DFT results

Crystal & Space group & Functional & Result \\
\hline
orthorhombic ScNiCu intermetallic & #63 & r2SCAN with the coupling to phonons & γ (r2SCAN, with SOC correction if any) 6.47 mJ/(mol K²) \\
Ti3ON & R3c & r2SCAN with the coupling to phonons & γ (r2SCAN, with SOC correction if any) 11.21 mJ/(mol K²) \\
CrB-type strontium monosilicide & - & r2SCAN with the coupling to phonons & γ (r2SCAN, with SOC correction if any) 1.54 mJ/(mol K²) \\
orthorhombic NaZnGa intermetallic & #44 & r2SCAN with the coupling to phonons & γ (r2SCAN, with SOC correction if any) 2.56 mJ/(mol K²) \\
monoclinic Sc₅SnTe₅ (scandium tin telluride) & #12 & Eliashberg theory (on r2SCAN's linear response, with PBEsol's spin-orbit correction) & γ (r2SCAN, with SOC correction if any) 8.65 mJ/(mol K²); anisotropic Eliashberg Tc (r2SCAN, with any spin-orbit correction) 0.0 K; electron-phonon mass enhancement parameter λ at the r2SCAN level, after any spin-orbit coupling correction 0.16; Tc (iso. Eliashberg, r2SCAN, incl. any SOC correction) 0.0 K; product λ⟨ω²⟩ of EPC constant and mean square phonon frequency 64.7 meV²; α²F-weighted log-average phonon energy from r2SCAN, including any correction for SOC 16.4 meV \\
monoclinic Zr₄Zn₂O (zirconium zinc oxide) & #12 & r2SCAN with the coupling to phonons & γ (r2SCAN, with SOC correction if any) 26.49 mJ/(mol K²) \\
cubic Ti₈ON₇ & #225 & r2SCAN with the coupling to phonons & γ (r2SCAN, with SOC correction if any) 24.03 mJ/(mol K²) \\
tetragonal WMoSi₄ (tungsten molybdenum silicide) & #123 & Eliashberg theory (on r2SCAN's linear response, with PBEsol's spin-orbit correction) & γ (r2SCAN, with SOC correction if any) 1.02 mJ/(mol K²); anisotropic Eliashberg Tc (r2SCAN, with any spin-orbit correction) 0.0 K; electron-phonon mass enhancement parameter λ 0.09; Tc (isotropic Migdal–Eliashberg) 0.0 K; λ⟨ω²⟩ (r2SCAN, with any SOC correction) 111 meV²; α²F-weighted log-average phonon energy from r2SCAN, including any correction for SOC 28.8 meV \\
Y8InS4 & I4/m & r2SCAN with the coupling to phonons & γ (r2SCAN, with SOC correction if any) 14.30 mJ/(mol K²) \\
Y4ThN5 & I4/mmm & Eliashberg theory (on r2SCAN's linear response, with PBEsol's spin-orbit correction) & γ (r2SCAN, with SOC correction if any) 3.95 mJ/(mol K²); anisotropic Eliashberg Tc (r2SCAN, with any spin-orbit correction) 0.0 K; electron-phonon mass enhancement parameter λ 0.24; Tc (isotropic Migdal–Eliashberg) 0.0 K; λ⟨ω²⟩ (r2SCAN, with any SOC correction) 389 meV²; α²F-weighted log-average phonon energy from r2SCAN, including any correction for SOC 34.4 meV \\
Sc2AlSi & Amm2 & r2SCAN with the coupling to phonons & γ (r2SCAN, with SOC correction if any) 6.85 mJ/(mol K²) \\
TaMoNi6 & Pmm2 & Eliashberg theory (on r2SCAN's linear response, with PBEsol's spin-orbit correction) & γ (r2SCAN, with SOC correction if any) 15.44 mJ/(mol K²); anisotropic Eliashberg Tc (r2SCAN, with any spin-orbit correction) 0.0 K; electron-phonon mass enhancement parameter λ 0.26; Tc (isotropic Migdal–Eliashberg) 0.0 K; λ⟨ω²⟩ (r2SCAN, with any SOC correction) 144 meV²; α²F-weighted log-average phonon energy from r2SCAN, including any correction for SOC 21.2 meV \\